PBEsol predicts that TaCo5 [Cmmm, No. 65] has a net magnetization of 0.78 μB per atom.

rSCAN gives CsKBaMnBr6 [P3m1, No. 156] a net magnetization of 0.50 μB per atom.

HSE06 predicts that CrGa2Te4 [P-3m1, No. 164] has a net magnetization of 0.55 μB per atom.

PBEsol gives MnMo4 [R-3m] (remark: not the ground state) a net magnetization of 0.18 μB per atom.

r²SCANh predicts that FeAuF6 [R-3] has a net magnetization of 0.38 μB per atom.

r2SCAN gives L12 MnNi3 [Pm-3m, No. 221] (-1% uniaxial strain along [110]) a net magnetization of 1.39 μB per atom. In the lab, unstrained MnNi3 (Cu3Au type, Pm-3m) shows a saturation moment per atom of 1.1 μB (0 K, ordered).

optB88-vdW predicts that TiWCrC3 [P3m1, No. 156] has a net magnetization of 0.32 μB per atom.

LDA gives In3TiAl2Sb6 [Pmm2] a net magnetization of 0.08 μB per atom.

MGGAC predicts that Ti3RhMn2 [P4/mmm, No. 123] has a net magnetization of 0.09 μB per atom.

PBEsol predicts that Cs2NaFeCl6 double perovskite [Fm-3m] (+2.25% shear strain between [001] and [110]) has a net magnetization of 0.50 μB per atom.

mBJ gives SrFe2O6 [P-31m, No. 162] (remark: not the ground state) a net magnetization of 0.67 μB per atom.

r2SCAN predicts that VFe3 [Pm-3m] (+1% uniaxial strain along [111]) (remark: doubtful) has a net magnetization of 1.19 μB per atom.